amorphous In2O3, In atom (bonded to 5 O; to 6 O without the defect; 2.46 Å from the defect) at an O vacancy (charge 0; the missing O was bonded to 4 In; nearest metals In at 2.0 Å, In at 2.2 Å, In at 2.5 Å, In at 2.5 Å and In at 3.4 Å) | r2SCAN meta-GGA (remark: not checked against measurements; a learned potential made the glass; it may ionize in a larger cell; with the core hole its sign may differ) | initial-state In 1s binding-energy shift (relative to its element's mean in the defect-free film) 0.15 eV | initial-state In 1s binding-energy shift (relative to the same atom without the defect) 0.53 eV
amorphous ternary oxide containing indium and zinc in a mole ratio of 2 to 1, In atom (bonded to 5 O; to 6 O without the defect; 2.00 Å from the defect) at an O vacancy (charge 0; the missing O was bonded to 4 In; nearest metals In at 2.0 Å, In at 2.0 Å, In at 2.5 Å, In at 2.6 Å and In at 3.3 Å) | r2SCAN meta-GGA (remark: not checked against measurements; a learned potential made the glass; it may ionize in a larger cell; includes a lasting rearrangement of the glass; with the core hole its sign may differ) | initial-state In 1s binding-energy shift (relative to its element's mean in the defect-free film) 0.14 eV | initial-state In 1s binding-energy shift (relative to the same atom without the defect) 0.81 eV
amorphous In-Ga-Zn oxide (In:Ga:Zn = 10:1:1), In atom (bonded to 5 O; to 6 O without the defect; 3.38 Å from the defect) at an O vacancy holding one H (charge +1; as H on metal; the missing O was bonded to 4 In; nearest metals In at 2.0 Å, In at 2.5 Å, In at 2.6 Å, In at 3.4 Å and In at 4.2 Å) | r2SCAN meta-GGA (remark: not checked against measurements; a learned potential made the glass; without the cell's charged background, about 0.2 eV higher per unit of positive charge; with the core hole its sign may differ) | initial-state In 1s binding-energy shift (relative to its element's mean in the defect-free film) -0.25 eV | initial-state In 1s binding-energy shift (relative to the same atom without the defect) 0.10 eV
amorphous In-Ga-Zn oxide (In:Ga:Zn = 1:1:2), In atom (bonded to 4 O and 1 H; to 5 O without the defect; 2.21 Å from the defect) at an O vacancy holding two H (charge +2; as one H on metal and a hydroxyl; the missing O was bonded to 1 In, 1 Ga and 2 Zn; nearest metals Zn at 2.0 Å, Zn at 2.0 Å, In at 2.2 Å, Ga at 2.4 Å and Zn at 3.4 Å) | r2SCAN meta-GGA (remark: not checked against measurements; a learned potential made the glass; without the cell's charged background, about 0.2 eV higher per unit of positive charge; with the core hole its sign may differ) | initial-state In 1s binding-energy shift (relative to its element's mean in the defect-free film) 0.83 eV | initial-state In 1s binding-energy shift (relative to the same atom without the defect) 0.54 eV
amorphous ternary oxide containing indium and zinc in a mole ratio of 5 to 1, In atom (bonded to 5 O; to 4 O without the defect; 3.18 Å from the defect) at an O vacancy (charge +2; the missing O was bonded to 3 In; nearest metals In at 2.3 Å, In at 2.5 Å, In at 3.2 Å, In at 3.6 Å and In at 3.7 Å) | r2SCAN meta-GGA (remark: not checked against measurements; a learned potential made the glass; includes a lasting rearrangement of the glass; without the cell's charged background, about 0.2 eV higher per unit of positive charge; with the core hole its sign may differ) | initial-state In 1s binding-energy shift (relative to its element's mean in the defect-free film) 0.32 eV | initial-state In 1s binding-energy shift (relative to the same atom without the defect) 0.13 eV
amorphous InGaZnO_x (In/Ga/Zn molar ratio 5/1/6), In atom (bonded to 4 O; to 5 O without the defect; 3.27 Å from the defect) at an O vacancy holding one H (charge +1; as H on metal; the missing O was bonded to 3 In; nearest metals In at 2.1 Å, In at 2.3 Å, In at 2.5 Å, Zn at 3.4 Å and In at 3.5 Å) | r2SCAN meta-GGA (remark: not checked against measurements; a learned potential made the glass; without the cell's charged background, about 0.2 eV higher per unit of positive charge; with the core hole its sign may differ) | initial-state In 1s binding-energy shift (relative to its element's mean in the defect-free film) 0.39 eV | initial-state In 1s binding-energy shift (relative to the same atom without the defect) 0.01 eV
amorphous ternary oxide containing indium and zinc in a mole ratio of 1 to 5, In atom (bonded to 5 O; 3.62 Å from the defect) at an O vacancy holding two H (charge 0; as two H on metals; the missing O was bonded to 4 Zn; nearest metals Zn at 1.9 Å, Zn at 1.9 Å, Zn at 2.3 Å, Zn at 2.4 Å and Zn at 3.1 Å) | r2SCAN meta-GGA (remark: not checked against measurements; a learned potential made the glass; with the core hole its sign may differ) | initial-state In 1s binding-energy shift (relative to its element's mean in the defect-free film) -0.11 eV | initial-state In 1s binding-energy shift (relative to the same atom without the defect) -0.17 eV
amorphous InGaZnO_x (In/Ga/Zn molar ratio 1/3/2), In atom (bonded to 5 O; 3.60 Å from the defect) at interstitial H (charge +1; as a hydroxyl; nearest metals Ga at 2.5 Å, Ga at 2.5 Å, Ga at 3.3 Å, Zn at 3.4 Å and Ga at 3.5 Å) | r2SCAN meta-GGA (remark: not checked against measurements; a learned potential made the glass; without the cell's charged background, about 0.2 eV higher per unit of positive charge; with the core hole its sign may differ) | initial-state In 1s binding-energy shift (relative to its element's mean in the defect-free film) 0.55 eV | initial-state In 1s binding-energy shift (relative to the same atom without the defect) 0.11 eV
amorphous In-Ga-Zn oxide (In:Ga:Zn = 2:3:1), In atom (bonded to 5 O; 3.22 Å from the defect) at an O vacancy (charge 0; the missing O was bonded to 1 In and 2 Ga; nearest metals Ga at 1.7 Å, Ga at 1.8 Å, In at 2.6 Å, In at 3.2 Å and Zn at 3.5 Å) | r2SCAN meta-GGA (remark: not checked against measurements; a learned potential made the glass; with the core hole its sign may differ) | initial-state In 1s binding-energy shift (relative to its element's mean in the defect-free film) 0.30 eV | initial-state In 1s binding-energy shift (relative to the same atom without the defect) -0.01 eV
amorphous InGaZnO_x (In/Ga/Zn molar ratio 3/2/1), In atom (bonded to 5 O; 3.04 Å from the defect) at interstitial H (charge +1; as a hydroxyl; nearest metals Zn at 2.3 Å, Ga at 2.4 Å, In at 2.6 Å, Ga at 3.0 Å and In at 3.0 Å) | r2SCAN meta-GGA (remark: not checked against measurements; a learned potential made the glass; without the cell's charged background, about 0.2 eV higher per unit of positive charge; with the core hole its sign may differ) | initial-state In 1s binding-energy shift (relative to its element's mean in the defect-free film) -0.32 eV | initial-state In 1s binding-energy shift (relative to the same atom without the defect) -0.14 eV
amorphous In-Ga oxide (In:Ga = 2:1), In atom (bonded to 5 O; 3.01 Å from the defect) at interstitial H (charge +1; as a hydroxyl; nearest metals In at 2.5 Å, In at 2.6 Å, In at 2.8 Å, Ga at 2.9 Å and In at 3.0 Å) | r2SCAN meta-GGA (remark: not checked against measurements; a learned potential made the glass; includes a lasting rearrangement of the glass; without the cell's charged background, about 0.2 eV higher per unit of positive charge; with the core hole its sign may differ) | initial-state In 1s binding-energy shift (relative to its element's mean in the defect-free film) -0.27 eV | initial-state In 1s binding-energy shift (relative to the same atom without the defect) -0.11 eV
amorphous ternary oxide containing indium and zinc in a mole ratio of 1 to 2, In atom (bonded to 5 O; 3.57 Å from the defect) at an O vacancy holding one H (charge +1; as H on metal; the missing O was bonded to 2 In and 2 Zn; nearest metals Zn at 2.0 Å, In at 2.1 Å, Zn at 2.1 Å, In at 2.5 Å and Zn at 2.9 Å) | r2SCAN meta-GGA (remark: not checked against measurements; a learned potential made the glass; without the cell's charged background, about 0.2 eV higher per unit of positive charge; with the core hole its sign may differ) | initial-state In 1s binding-energy shift (relative to its element's mean in the defect-free film) -0.22 eV | initial-state In 1s binding-energy shift (relative to the same atom without the defect) 0.01 eV
amorphous InGaZnO_x (In/Ga/Zn molar ratio 2/1/3), In atom (neighbours O at 2.09, 2.13, 2.22, 2.26 and 2.33 Å; H at 1.92 Å; nearest metal Zn at 2.92 Å; 1.92 Å from the defect) at interstitial H (charge -1; as H on metal; nearest metals In at 1.9 Å, In at 2.0 Å, In at 3.0 Å, Zn at 3.5 Å and Zn at 3.6 Å) | r2SCAN meta-GGA (remark: not checked against measurements; a learned potential made the glass; usually not the lowest form at this charge; includes a lasting rearrangement of the glass; without the cell's charged background, about 0.2 eV higher per unit of positive charge; with the core hole its sign may differ) | initial-state In 1s binding-energy shift (relative to its element's mean in the defect-free film) -0.01 eV | initial-state In 1s binding-energy shift (relative to the same atom without the defect) 0.07 eV
amorphous InGaZnO_x (In/Ga/Zn molar ratio 4/1/1), In atom (bonded to 5 O; 2.14 Å from the defect) at an O vacancy with one H 3.5 Å away (charge -1; as H on metal; the missing O was bonded to 2 In and 1 Ga; the metals nearest to the vacant site are In at 1.7 Å, In at 1.8 Å, In at 2.1 Å, In at 3.0 Å and In at 3.6 Å) | r2SCAN meta-GGA (remark: not checked against measurements; a learned potential made the glass; it may ionize in a larger cell; metals trap two of the electrons, and in HSE06 such forms are almost never as stable as charge +1; without the cell's charged background, about 0.2 eV higher per unit of positive charge; with the core hole its sign may differ) | initial-state In 1s binding-energy shift (relative to its element's mean in the defect-free film) 0.38 eV | initial-state In 1s binding-energy shift (relative to the same atom without the defect) 0.08 eV
amorphous InGaZnO_x (In/Ga/Zn molar ratio 2/1/1), In atom (bonded to 6 O; 3.85 Å from the defect) at an O vacancy holding two H (charge 0; as two H on metals; the missing O was bonded to 1 In, 2 Ga and 1 Zn; nearest metals Ga at 1.7 Å, Zn at 1.8 Å, In at 2.2 Å, Ga at 3.1 Å and In at 3.7 Å) | r2SCAN meta-GGA (remark: not checked against measurements; a learned potential made the glass; with the core hole its sign may differ) | initial-state In 1s binding-energy shift (relative to its element's mean in the defect-free film) -0.43 eV | initial-state In 1s binding-energy shift (relative to the same atom without the defect) 0.09 eV
amorphous InGaZnO_x (In/Ga/Zn molar ratio 3/1/1), In atom (bonded to 6 O; 3.30 Å from the defect) at an O vacancy with one H 2.9 Å away (charge -1; as H on metal; the missing O was bonded to 2 In, 1 Ga and 1 Zn; the metals nearest to the vacant site are Ga at 1.4 Å, In at 2.0 Å, In at 2.2 Å, Zn at 2.4 Å and Ga at 3.2 Å) | r2SCAN meta-GGA (remark: not checked against measurements; a learned potential made the glass; the structure isn't a minimum in HSE06; it may ionize in a larger cell; metals trap two of the electrons, and in HSE06 such forms are almost never as stable as charge +1; without the cell's charged background, about 0.2 eV higher per unit of positive charge; with the core hole its sign may differ) | initial-state In 1s binding-energy shift (relative to its element's mean in the defect-free film) -0.43 eV | initial-state In 1s binding-energy shift (relative to the same atom without the defect) -0.07 eV
non-crystalline InGaZnO₄ formed by cooling at 3 kelvin per picosecond, In atom (with a share of the trapped electrons; neighbours O at 2.22, 2.27, 2.34 and 2.39 Å; H at 2.12 Å; nearest metal In at 2.84 Å; 1.73 Å from the defect) at an O vacancy holding one H (charge -1; as H on metal; the missing O was bonded to 2 In and 2 Zn; nearest metals In at 1.7 Å, Zn at 1.9 Å, In at 2.1 Å, Zn at 2.4 Å and Ga at 3.4 Å) | r2SCAN meta-GGA (remark: not checked against measurements; a learned potential made the glass; it may ionize in a larger cell; metals trap two of the electrons, and in HSE06 such forms are almost never as stable as charge +1; without the cell's charged background, about 0.2 eV higher per unit of positive charge; with the core hole its sign may differ) | initial-state In 1s binding-energy shift (relative to its element's mean in the defect-free film) 0.77 eV | initial-state In 1s binding-energy shift (relative to the same atom without the defect) 0.43 eV
amorphous InGaZnO_x (In/Ga/Zn molar ratio 1/1/4), In atom (with a share of the trapped electrons; neighbours O at 2.15, 2.23, 2.29 and 2.31 Å; nearest metal Zn at 2.72 Å; 1.51 Å from the defect) at an O vacancy (charge 0; the missing O was bonded to 2 In and 2 Zn; nearest metals In at 1.5 Å, Zn at 1.8 Å, Zn at 2.2 Å, Ga at 3.0 Å and In at 3.1 Å) | r2SCAN meta-GGA (remark: not checked against measurements; a learned potential made the glass; with the core hole its sign may differ) | initial-state In 1s binding-energy shift (relative to its element's mean in the defect-free film) -0.03 eV | initial-state In 1s binding-energy shift (relative to the same atom without the defect) 0.27 eV
amorphous In-Ga-Zn oxide (In:Ga:Zn = 2:1:2), In atom (bonded to 5 O; 3.10 Å from the defect) at an O vacancy (charge +2; the missing O was bonded to 1 In, 1 Ga and 1 Zn; nearest metals Zn at 2.7 Å, Zn at 2.7 Å, Ga at 2.8 Å, In at 3.1 Å and Ga at 3.6 Å) | r2SCAN meta-GGA (remark: not checked against measurements; a learned potential made the glass; includes a lasting rearrangement of the glass; without the cell's charged background, about 0.2 eV higher per unit of positive charge; with the core hole its sign may differ) | initial-state In 1s binding-energy shift (relative to its element's mean in the defect-free film) 0.46 eV | initial-state In 1s binding-energy shift (relative to the same atom without the defect) 0.01 eV
amorphous In-Ga oxide (In:Ga = 1:1), In atom (bonded to 5 O; 3.06 Å from the defect) at an O vacancy holding two H (charge +2; as one H on metal and a hydroxyl; the missing O was bonded to 3 In and 1 Ga; nearest metals In at 2.0 Å, In at 2.2 Å, Ga at 2.4 Å, In at 2.8 Å and In at 3.8 Å) | r2SCAN meta-GGA (remark: not checked against measurements; a learned potential made the glass; without the cell's charged background, about 0.2 eV higher per unit of positive charge; with the core hole its sign may differ) | initial-state In 1s binding-energy shift (relative to its element's mean in the defect-free film) 0.35 eV | initial-state In 1s binding-energy shift (relative to the same atom without the defect) 0.36 eV
amorphous In-Ga oxide (In:Ga = 1:2), In atom (bonded to 6 O; 3.47 Å from the defect) at an O vacancy holding one H (charge -1; as H on metal; the missing O was bonded to 1 In and 3 Ga; nearest metals Ga at 1.4 Å, Ga at 2.0 Å, Ga at 2.3 Å, In at 3.1 Å and Ga at 3.3 Å) | r2SCAN meta-GGA (remark: not checked against measurements; a learned potential made the glass; metals trap two of the electrons, and in HSE06 such forms are almost never as stable as charge +1; without the cell's charged background, about 0.2 eV higher per unit of positive charge; with the core hole its sign may differ) | initial-state In 1s binding-energy shift (relative to its element's mean in the defect-free film) -0.03 eV | initial-state In 1s binding-energy shift (relative to the same atom without the defect) 0.20 eV
amorphous In-Ga-Zn oxide (In:Ga:Zn = 4:2:3), In atom (with a share of the trapped electrons; neighbours O at 2.15, 2.16 and 2.20 Å; nearest metal In at 2.88 Å; 2.01 Å from the defect) at an O vacancy with one H 2.8 Å away (charge -1; as H on metal; the missing O was bonded to 3 In; the metals nearest to the vacant site are In at 1.9 Å, In at 2.0 Å, In at 2.5 Å, In at 3.1 Å and In at 3.2 Å) | r2SCAN meta-GGA (remark: not checked against measurements; a learned potential made the glass; metals trap two of the electrons, and in HSE06 such forms are almost never as stable as charge +1; without the cell's charged background, about 0.2 eV higher per unit of positive charge; with the core hole its sign may differ) | initial-state In 1s binding-energy shift (relative to its element's mean in the defect-free film) 0.33 eV | initial-state In 1s binding-energy shift (relative to the same atom without the defect) 0.31 eV
amorphous In-Ga-Zn oxide (In:Ga:Zn = 5:1:3), In atom (bonded to 5 O and 1 H; to 5 O without the defect; 1.94 Å from the defect) at interstitial H (charge -1; as H on metal; nearest metals Zn at 1.7 Å, In at 1.9 Å, In at 2.7 Å, In at 3.3 Å and Ga at 3.3 Å) | r2SCAN meta-GGA (remark: not checked against measurements; a learned potential made the glass; usually not the lowest form at this charge; without the cell's charged background, about 0.2 eV higher per unit of positive charge; with the core hole its sign may differ) | initial-state In 1s binding-energy shift (relative to its element's mean in the defect-free film) 0.02 eV | initial-state In 1s binding-energy shift (relative to the same atom without the defect) -0.32 eV
amorphous ternary oxide containing indium and gallium in a mole ratio of 1 to 5, In atom (bonded to 5 O; to 6 O without the defect; 2.28 Å from the defect) at an O vacancy (charge +2; the missing O was bonded to 1 In and 2 Ga; nearest metals In at 2.3 Å, Ga at 2.5 Å, Ga at 2.9 Å, Ga at 3.1 Å and Ga at 3.3 Å) | r2SCAN meta-GGA (remark: not checked against measurements; a learned potential made the glass; includes a lasting rearrangement of the glass; without the cell's charged background, about 0.2 eV higher per unit of positive charge; with the core hole its sign may differ) | initial-state In 1s binding-energy shift (relative to its element's mean in the defect-free film) 0.25 eV | initial-state In 1s binding-energy shift (relative to the same atom without the defect) 0.10 eV
amorphous ternary oxide containing indium and zinc in a mole ratio of 1 to 3, In atom (bonded to 5 O; 3.45 Å from the defect) at an O vacancy with one H 2.5 Å away (charge -1; as H on metal; the missing O was bonded to 1 In and 3 Zn; the metals nearest to the vacant site are Zn at 1.5 Å, Zn at 1.7 Å, In at 2.1 Å, Zn at 2.1 Å and Zn at 3.1 Å) | r2SCAN meta-GGA (remark: not checked against measurements; a learned potential made the glass; it may ionize in a larger cell; metals trap two of the electrons, and in HSE06 such forms are almost never as stable as charge +1; without the cell's charged background, about 0.2 eV higher per unit of positive charge; with the core hole its sign may differ) | initial-state In 1s binding-energy shift (relative to its element's mean in the defect-free film) -0.29 eV | initial-state In 1s binding-energy shift (relative to the same atom without the defect) -0.10 eV
amorphous InGaZnO_x (In/Ga/Zn molar ratio 1/2/1), In atom (bonded to 6 O; to 5 O without the defect; 3.57 Å from the defect) at an O vacancy (charge 0; the missing O was bonded to 1 In and 2 Ga; nearest metals Ga at 1.6 Å, In at 1.9 Å, Ga at 2.4 Å, Zn at 2.8 Å and In at 3.6 Å) | r2SCAN meta-GGA (remark: not checked against measurements; a learned potential made the glass; with the core hole its sign may differ) | initial-state In 1s binding-energy shift (relative to its element's mean in the defect-free film) -0.10 eV | initial-state In 1s binding-energy shift (relative to the same atom without the defect) 0.16 eV